| compound | method | mean atomic volume [A^3/atom] |
|---|---|---|
| Zr₂BS MAX phase | PBEsol | 16.0 |